At the r2SCAN level, Ca₂BaO₃ in Immm (remark: doubtful) shows a hole effective mass (harmonic mean over directions) of 0.868 m0.